With PBE, we obtain for the Σ5(210) grain boundary in copper with co-segregated silver and oxygen a work of separation W_sep of 1.70 J/m^2, a grain boundary segregation energy of -0.891 eV per solute and a segregation energy ΔE_seg for the least favourably bound solute atom of -0.553 eV.
Calculations on H in Rh with 100 ppm Pd at 180 °C with PBE with harmonic transition-state theory and trapping yield a log₁₀[D_app/(m² s⁻¹)] of -11.70 and a log₁₀ Φ (Φ in mol·m⁻¹·s⁻¹·Pa^−0.5) of -14.54.
Calculations on AcAlN2 [I-42d] with r²SCAN+rVV10 yield a net spin moment of 0.0 μ_B/atom.
Calculations on Nb2TcW [#225] with r²SCAN+rVV10 yield a density ρ of 11.91 g/cc, an atomisation energy per atom of 7.36 eV atom⁻¹ and a total density of states (TDOS) at E_F of 0.55 per eV per atom.
With PBE, we obtain for C11b molybdenum digermanide a net spin moment of 0.0 μ_B/atom.
With r2SCAN, we obtain for HPd6Y2 [#225] a ΔH_f of -0.8 eV atom⁻¹.
Calculations on Ca2NH [Fd-3m] with r2SCAN yield a ΔH_f of -0.9 eV atom⁻¹.
Calculations on the (110) surface of B2 ZrRu [Pm-3m] with PET-MAD, on structures that it relaxed and DFT didn't (remark: on (110), with the saddle 0.52 eV below the gas) yield an activation energy for dissociative chemisorption of N2(g) (ML potential energies and geometries) of 0.00 eV.
With DD-r²SCANH, we obtain for Li2TiO3 [Cmc21] a DD-r2SCANH minimum direct gap minus fundamental gap of 0.08 eV.
With PBE, we obtain for a (102)-oriented Au4CsSn3 surface [#123] a specific surface energy of 0.2 J/m^2.
With r²SCAN+rVV10, against HSE06's band edges, we obtain for the H_i defect in barium hexaselenohypodiphosphate (Ba2P2Se6) [#14] a donor depth below E_c of 1.53 eV, an acceptor level of interstitial hydrogen above the valence-band maximum of 1.59 eV and a deepest defect transition level, from the nearer of the VBM and CBM of 1.53 eV.
Calculations on BrF3Th [#62] with r²SCAN+rVV10 yield a calculated electronic band gap of 3.9 eV.